First-principles data

| Compound | Space group | System | Functional | Remark | Result |
|---|---|---|---|---|---|
| near-interface oxygen vacancy in the Al₂O₃/As-terminated GaAs(001) stack | - | 1.8 Å into the amorphous Al2O3 from interface 1, the upper As-terminated (001) face of GaAs against Al2O3, total charge +1, reaction: H in the O vacancy → the vacancy + H on a nearby anion | HISS + transition-state theory with a kT/h prefactor | one path at one site in one model; not checked against measurements | log10(kf/s⁻¹) with zero-point energy correction at 125 °C -15.2; log10(kf/s⁻¹) with zero-point energy correction at 400 °C -3.5; log10 of the backward rate constant in s⁻¹, including ZPE correction, at 125 °C 1.3; log10 of the backward rate constant in s⁻¹, including ZPE correction, at 400 °C 6.3 |
| hafnium(IV) silicate (HfSiO₄) | I4₁/amd | P-on-Si substitution (P_Si), net spin 0 μB at charge +1 and 1 μB at charge 0 | DD-r²SCAN | one charge is never the lowest (negative U) | offset ΔQ of the potential energy curve minima for charge states +1 and 0 3.55 amu^½ Å; maximum atomic displacement between charge states +1 and 0 0.38 Å |
| gas-phase ion-pair formation e⁻ + TiF3(NMe2) → TiF2(NMe2)⁺ + F⁻ + e⁻ | - | - | PBE0-D3(BJ)//ωB97X-D3(BJ) | not checked against measurements | thermochemical onset at 0 K 9.97 eV |
| OH-terminated α-cristobalite SiO₂(101) with 4.9 single Si-OH groups per nm² | - | band of the umbrella of CH3 bonded to N (4 modes per cell) at the reacting site before the step O-Hf(C5H5)(NMe2)2* → O-HfH(C5H5)(NMe2)* + MeN=CH2 (earlier: HfCp(NMe2)3 binds at O-H and loses NMe2 as HNMe2), 1.6 nm² cell | GGA-PBEsol | such values missed their lab check in r2SCAN+rVV10 | intensity-weighted harmonic frequency ΣI_iω_i/ΣI_i 1382 cm^-1 |
| Be₂Ta₃ | P4/mbm | - | GGA-PBEsol | not checked against measurements | specific Sharvin conductance, (001) plane 0.941 ×10¹⁵ S/m²; specific Sharvin conductance, (100) plane 0.735 ×10¹⁵ S/m²; specific Sharvin conductance, (110) plane 0.682 ×10¹⁵ S/m²; specific Sharvin conductance, (101) plane 0.918 ×10¹⁵ S/m²; specific Sharvin conductance, (111) plane 0.885 ×10¹⁵ S/m²; average Sharvin conductance per unit area over all plane orientations 0.807 ×10¹⁵ S/m² |
| β-trisilicon tetranitride | - | interstitial Ag (Agᵢ), net spin 0 μB at charge -1 and 1 μB at charge -2 | HISS | one charge is never the lowest (negative U); one vibration describes it poorly; such barriers missed their lab check, and real ones can be far lower | classical barrier to electron trapping by the defect in charge state -1, from configuration-coordinate curves 0.61 eV |
| bare Al(111) slab | - | surface Al atom (bonded to 6 Al, and to C of the adsorbate; 0.3 Å above the adsorbate-free surface's top heavy atom) beside intact adsorbed acetylacetone (enol), coverage 0.91 per nm² | r²SCAN+rVV10 | - | shortest Al–Al bond length 2.78 Å; max. Al-Al bond distance 2.92 Å; Al–C bond length to the adsorbate 2.11 Å |
| first transition state in the aqueous cleavage of the Si-C bond of Si(OH)3-CH2Cl (a cluster model of a low-k film, as made or after a plasma) by HF | - | 3 further explicit waters, etchant at 1 mol/L, associative path; at this point: Si-F forms and 2 H transfers | ωB97M-V/SMD//B3LYP-D4 | - | bond order (Wiberg) of the Si–C linkage to the departing fragment 0.70; IAO charge on the central Si atom 1.82 e; IAO charge on the leaving C -0.69 e; Si-F Wiberg bond order (forming bond) 0.33 |
| amorphous In-Zn mixed oxide with a molar In-to-Zn ratio of 1:1 | - | In atom (bonded to 5 O; to 4 O without the defect; 3.78 Å from the defect) at interstitial H (charge +1; as a hydroxyl; nearest metals In at 2.5 Å, In at 2.7 Å, In at 2.7 Å, Zn at 2.8 Å and Zn at 2.9 Å) | r²SCAN | such values missed their lab check, which had only other elements; a learned potential made the glass; includes a lasting rearrangement of the glass | C_Q (e²qQ/h) of ¹¹⁵In -382 MHz; EFG tensor asymmetry 0.49 |
| the gas-phase reaction Ru(dmap)3 → Ru(dmap)2 + dmap | - | dmap: 1-dimethylamino-2-propoxo | a collision-limit estimate on PBE0-D3(BJ) | not checked against measurements; a ground state's spin is unsure | upper limit of log10 k∞ (k∞ in s⁻¹) at 200 °C -3.8; upper limit of log10 k∞ (k∞ in s⁻¹) at 300 °C 0.8; upper limit of log10 k∞ (k∞ in s⁻¹) at 400 °C 4.0 |
| atomic Cl adsorbed on hydroxylated tetragonal SrTiO3(001), SrO-ended, with 3.3 OH that bridge two Sr and 3.3 lattice OH per nm² | - | coverage 0.83 per nm² | r²SCAN+rVV10 | the real surface's reconstruction is left out; the surface is metastable, as it has a lower form; a bond of the surface opens | deformation energy of the substrate 0.84 eV; interaction energy (E_int) of the distorted fragments, adsorbate and surface -2.70 eV; nonlocal vdW term of the adsorption energy -0.13 eV; ZPE change on adsorption 0.02 eV; largest harmonic wavenumber of the adsorbed species 204 cm^-1 |
| zinc-blende gallium monoarsenide | - | Si–H defect pair (Si_As–Hᵢ), charge 0, nearly C3v symmetry, local vibrational mode: the 4th highest of 6 | r²SCAN | - | wave number within the harmonic approximation 337 cm^-1; harmonic frequency with the defect's H replaced by D 330 cm^-1; ω_harm (defect ²⁸Si → ³⁰Si) 330 cm^-1 |
| Ta(NtBu)(NEt2)3 adsorbed on hydroxylated anatase TiO2(001), with 4.7 terminal OH per nm² | - | coverage 0.39 per nm², intact | HSE06-D3//r²SCAN+rVV10 | not checked against measurements; the real surface's reconstruction is left out; at best metastable, as a reacted form is lower in r2SCAN+rVV10 | adsorbate binding energy Eb (more negative = stronger binding) -1.52 eV |
| SiN(CH₃)₂ adsorbed on the Si-terminated C54 TiSi₂(111) surface | - | - | rev-vdW-DF2 | - | net charge of the adsorbed species by Bader analysis -0.14 e; adsorbate-induced work function change, one adsorbate per 1.36 nm² -0.48 eV; highest-frequency harmonic mode of the adsorbate 3002 cm^-1 |
| gaseous AsFCl⁻ | - | singlet, anion of: chlorofluoroarsenic | ωB97M-V//ωB97X-D3(BJ) | - | ΔE_elec(triplet − singlet) 0.17 eV |
| oxidative attack of H₂O₂ in water on the Si–Si bond of Si(OH)₂-Si at a (100)-type edge of the hydrogen-terminated Si10 cage model of silicon | - | 3 further explicit waters, etchant at 1 mol/L, multistep oxidation | LC-ωPBE-D3(BJ)/SMD//B3LYP-D4 | this method missed its lab check; the change with temperature is unreliable | lg(k/s⁻¹) per bond from Eyring theory at 80 °C and c(etchant) = 1 mol/L -3.4 |